With HSE06 on r2SCAN geometries, we obtain for Cu on Si's site at the 30° Shockley partial in Si in Fd-3m (Burgers vector 1/6⟨112⟩, line along ⟨110⟩, glide plane (111), core structure: glide set, with its core atoms paired along the line, one defect per 15.4 Å of line) (remark: not checked against measurements) a most stable charge state at the dislocation core with the Fermi level at mid-gap of -1 e, an equilibrium charge state q in the bulk for EF = E_VBM + Eg/2 of -1 e, a Fermi level above the bulk VBM at which the defect at the core changes between charge states 0 and -1 of 0.38 eV, a (+1/0) transition level above the bulk valence band maximum for the defect in bulk material of 0.17 eV, a (0/-1) transition level above the bulk valence band maximum for the defect in bulk material of 0.45 eV and a (-1/-2) transition level above the bulk valence band maximum for the defect in bulk material of 0.97 eV.
Calculations on the aqueous cleavage of the Si-N bond of SiF3-NHSiH3 (a cluster model of silicon nitride) by F⁻ (4 further explicit waters, etchant at 1 mol/L, associative path) with ωB97M-V/SMD//B3LYP-D4 (remark: this method missed its lab check) yield a ΔE(IM3, adduct) relative to separated reactants of -134.3 kJ/mol, an electronic energy change from the isolated reactants to the fourth TS (cleavage of the silicon–nitrogen bond) of -103.6 kJ/mol and an electronic energy of the post-reactive complex measured from the reactants at infinite separation of -120.8 kJ/mol.
Calculations on Ba at the Ga position in β-gallium(III) oxide in C2/m, no. 12 (tetrahedral Ga site, charge -1, no free-carrier scattering, 1e20 defects/cm³, averaged over directions) with PBEsol (partly with r2SCAN force constants) + T-matrix and Boltzmann transport (remark: the same calculation in r2SCAN missed its lab check on dopants that give free carriers; the defect's scattering is probably a little low) yield a phonon thermal conductivity at room temperature with defect-induced force-constant changes but no mass difference of 10.7 W/(m K).
With RPBE//rev-vdW-DF2, we obtain for the reaction CH3CH(CH3)OH* → CH3CH(CH3)O* + H* on Ru(0001) precovered with 2.5 acac per nm² (1.59 nm² cell, acac: acetylacetonate) (remark: the barrier may be too high, as the path starts above the reactants' lowest state; the reactant is unbound in this method, so this means little) an energy barrier for the surface reaction from the adsorbed initial state of 1.08 eV.
With ωB97X-D3(BJ), we obtain for the gas-phase protolysis Ta((CH3)3CN)(N(CH3)2)3 + (CH3)2NNH2 → Ta(CH3N(CH3)NH)((CH3)3CN)(N(CH3)2)2 + HN(CH3)2 an activation entropy ΔS‡ at 298 K and 1 bar for the singlet pathway from isolated reactants of -216.4 J/(mol K) and a zero-point energy of the singlet transition state relative to the separated reactants of -2.1 kJ/mol.
Calculations on one Ne atom in vitreous Y₂Si₂O₇ (at one cell's lowest site, centred 2.56 Å from the nearest atom of the undisturbed glass, closest contact Ne to O 2.64 Å) with rev-vdW-DF2 on r2SCAN+rVV10 geometries (remark: not checked against measurements; a learned potential made the glass) yield an E_sol (vs. free gas, < 0 if bound) of 0.11 eV.
Calculations on an O atom (bonded to 3 Ga; 3.10 Å from the defect) at an O vacancy (charge +2; the missing O was bonded to 1 In and 2 Ga; nearest metals Ga at 2.1 Å, Ga at 2.4 Å, Ga at 2.8 Å, In at 3.2 Å and Ga at 3.4 Å) in In-Ga-O in the amorphous phase (In:Ga at. ratio 1:2) with LAK on r2SCAN geometries (remark: such values missed their lab check; a learned potential made the glass; includes a lasting rearrangement of the glass) yield a ¹⁷O quadrupole coupling constant (C_Q) of 5.90 MHz.
With LAK + Landauer transport, we obtain for Ti at the Σ3(111)[11̄0] coherent twin boundary in fcc Al (substituting for Al, 1.21 solute atoms per nm²) (remark: the same calculation in r2SCAN missed its lab check on pure metals' clean boundaries; the solute hardly binds there; the solute's site lies off the boundary plane; may not be converged) an impurity-induced excess boundary resistance (resistance × area) of 0.152 fΩ m², an area-normalized resistance of 0.287 fΩ m², an average reflection probability R of 28.2 % and a ballistic Landauer conductance per unit area of 0.9839 ×10¹⁵ S/m².
Calculations on an individual Pt adatom on a one-atom-thick Cu overlayer lattice-matched to its Pt(111) substrate with RPBE (remark: not checked against measurements; the added element's arrangement is assumed) yield a ΔE_hop, easy direction of 0.109 eV and an energy barrier for the exchange mechanism with a surface atom of 0.519 eV.
Calculations on Re on Ti's site in rutile TiO2 in P42/mnm (net spin 2 μB at charge +1 and 3 μB at charge 0, in a metastable form at charge +1) with HISS (remark: the carrier changes its orbital on the way; depends on the cell's size; the host also self-traps holes; from an extrapolated curve; such barriers missed their lab check, and real ones can be far lower) yield a classical activation energy for hole capture at charge 0, from the CC diagram of 0.73 eV.
With rev-vdW-DF2//r2SCAN+rVV10, we obtain for the etch step *WCl2 + *Cl → WCl3(g) (the W is an adatom, and takes Cl from the terrace) on W(110) with a terrace Cl density of 0.9 per nm² (1.13 nm² cell) (remark: not checked against measurements; a higher saddle may lie on the way; the open-shell product is less sure) an overall barrier height with desorption, max(Ej − Ei) for state j after state i of 6.65 eV.
Calculations on one impact of a neutral 25 eV Ar atom on initially bare TiN(100), after adding 8.4 Cl per nm² (incident along the normal, on a line that passes 1.36 Å from Cl 2.2 Å above the top and 1.01 Å from N 0.3 Å below the top, slab at 0 K) with r2SCAN molecular dynamics (remark: one trajectory, not a mean) yield a max. Ar depth relative to the highest host atom (positive below, negative above) of -0.90 Å, a distance of closest approach between the projectile and any Cl atom of 1.88 Å, a distance of closest approach between the projectile and any N atom of 2.02 Å, a distance of closest approach between the projectile and any Ti atom of 1.79 Å, a largest recoil energy imparted to any one titanium atom of the target of 3.96 eV and a largest recoil energy imparted to any one nitrogen atom of the target of 1.45 eV.
Calculations on a Si dangling bond (backed by three C) with added SH near the interface of SiO2 on the polar faces of 4H-SiC (model 3) (0.7 Å into the 4H-SiC from interface 1, the Si face, (0001), of 4H-SiC against SiO2) with HISS (remark: one site in one model; the site was built around H, so may be tight; a lower structure may be missing; its depth differs with its charge; not checked against measurements) yield a passivation reaction energy (negative if exothermic) exchanging atoms with orthorhombic S8 and H2 molecules (Fermi level at mid-gap of 4H-SiC) of -2.17 eV and a defect passivation reaction energy from H₂S evolving 1/2 H₂, exothermic negative, EF at midgap of 4H-SiC of -1.67 eV.
Calculations on HfI₄* + SiCl₃* → HfI₃* + SiCl₃I* over Si-terminated HfSi(210), with the axes ordered b < c < a with harmonic transition-state theory on optB88-vdW//rev-vdW-DF2 (remark: the same calculation in rev-vdW-DF2 missed its lab check on barriers; close to its periodic image, so may depend on the cell's size; the barrier may be too low, as DFT didn't follow the whole path; a much lower path may exist) yield a log10 of the site-normalized forward rate constant in s⁻¹ at unit coverages, 200 °C of -4.9, a log10 of the site-normalized forward rate constant in s⁻¹ at unit coverages, 300 °C of -1.8 and a log10 of the site-normalized forward rate constant in s⁻¹ at unit coverages, 400 °C of 0.3.
Calculations on a surface O atom (bonded to 3 Zr, and to Hf of the adsorbate; 1.0 Å below the adsorbate-free surface's top heavy atom) beside the adsorbed product of the step O-Hf(NMe2)3* + H2O → O-Hf(NMe2)2(OH)* + HNMe2 (earlier: Hf(NMe2)4 binds at O-H and loses NMe2 as HNMe2) on monoclinic ZrO₂(1̄11) hydroxylated to 4.5 bridged OH groups/nm² (coverage 0.75 per nm²) with HSE06 ΔSCF on r2SCAN+rVV10 geometries (remark: its lab check passed, but had no case like this; the product may have lower forms) yield an O 1s BE (vs. E_vac of the adsorbate-free surface, one-point calibration to experiment) of 534.67 eV and an O 1s BE shift from the substrate signal of 0.03 eV.
With ωB97M-V//ωB97X-D3(BJ), we obtain for the gas-phase dissociation Hf(NHMe)(NMe2)3⁺ → Hf(NHMe)(NMe2)2 + NMe2⁺ (rearranged) (remark: not checked against measurements) a dissociation energy D_0 of 2.91 eV.
With r²SCAN, we obtain for an interfacial Ge dangling bond (Si₂Ge back-bonds) at SiO₂ on unstrained Si₀.₂₅Ge₀.₇₅(001) (1.4 Å into the Si0.25Ge0.75 from interface 1, total charge 0, reaction: Ge• + HCl → Ge-Cl + H) (remark: one path at one site in one model; the released atom ends up bonded, not free; only H's modes are counted; not checked against measurements) a vibrational zero-point term in the forward activation barrier for ¹H of -0.138 eV, a zero-point vibrational energy (ZPVE) correction to the forward barrier height, deuterium case of -0.098 eV, a zero-point contribution to the barrier of the back reaction with hydrogen of -0.115 eV, a ZPE(transition state) − ZPE(final state) for deuterium of -0.081 eV, a ΔE_ZPE (reaction, H) of -0.023 eV and a difference in zero-point energy between products and reactants, with deuterium of -0.016 eV.
With rev-vdW-DF2//r2SCAN+rVV10, we obtain for the ligand transfer F* + B(OCH3)3 → OCH3* + BF(OCH3)2, which hands OCH3 to a top Hf atom (originally bonded to 5 F and 3 O) on fluorinated monoclinic HfO2(-111), with 18.3 F per nm² (1.31 nm² cell) (remark: not checked against measurements; the starting site has a lower form; the surface is metastable, as it has a lower form) an adsorption energy of the unreacted molecule (negative = exothermic) of -0.64 eV and an E_rxn for the most stable form of the surface found, isolated reactants to isolated products of -0.34 eV.
Calculations on interstitial H in amorphous In-Si oxide (In:Si = 5:1) with HSE06 (relaxed in HSE06) (remark: a learned potential made the glass; not checked against measurements; the RPA puts such levels lower in energy; some of its traps are shallow in r2SCAN, and may ionise in a larger cell) yield a SD of the (+1/-1) CTL over sites of 0.18 eV and a standard deviation over sites of the transition level ε(+1/-1), including any exothermic hop at each charge of 0.19 eV.
Calculations on CH₂C(CH)N(ads) on CoSi₂(110) with Co/Si termination with rev-vdW-DF2 yield a net Bader charge of the adsorbate of -2.45 e, a change in work function due to adsorption of one adsorbate per 1.21 nm² of -0.42 eV and a maximum harmonic vibrational wavenumber of the adsorbate of 2986 cm-1.
With B2GP-PLYP-D3(BJ)//ωB97X-D3(BJ), we obtain for gaseous MgCp(OtBu) (name: (tert-butoxo)(cyclopentadienyl)magnesium) (remark: not checked against measurements) a vertical ionization energy of 8.88 eV and an adiabatic ionization energy of 8.48 eV.
Calculations on the reaction Si-O + HBr → Si-Br + H-O of one molecule with one Si-O bond in Si₄₂C₁₀O₆₄ model of amorphous silicon oxycarbide containing 9 at.% carbon and no hydrogen (at one 1.66 Å bond picked as typical, with the attacked Si bonded to 3 O and 1 C, and the leaving O to 2 Si at an angle of 129° to the bond) with PBE0-D3(BJ) on r2SCAN+rVV10 geometries (remark: the same calculation in r2SCAN+rVV10 missed its lab check on reaction energies; the glass is a bond-switching model; the attacked bond doesn't fully break) yield an energy of the product minus that of the free molecule plus the empty glass of 1.45 eV.
With rev-vdW-DF2, we obtain for BH₂/Rh(111) with 1.9 acac nm⁻² preadsorbed (1.57 nm² cell, acac: acetylacetonate) a shortest interfacial B–Rh bond, adsorbate B to surface Rh of 2.09 Å, a shortest interfacial H–Rh bond, adsorbate H to surface Rh of 1.64 Å and a longest intra-adsorbate B-H bond length of 1.48 Å.
Calculations on inward diffusion of N at the Mo(111) surface (the most weakly bound atom of an adsorbed layer of 9.7 N atoms/nm² (5 per cell), with the others left on the surface, from its most stable site up to 2.15 Å deep to that 2.15 to 4.3 Å deep) with RPBE + harmonic transition-state theory on rescaled rev-vdW-DF2 geometries and vibrations (remark: not checked against measurements; the layer reconstructs the surface, and other reconstructions may be lower; metastable, as a structure with one of the layer's atoms under the surface lies lower; a whole plane shifted sideways, so it may depend on the slab's size; a lower minimum on the outer side makes the barrier from there higher; the saddle leads to a state with another adatom moved) yield a lg(k/s⁻¹) at 200 °C of 2.0, a lg(k/s⁻¹) at 300 °C of 3.9 and a lg(k/s⁻¹) at 400 °C of 5.3.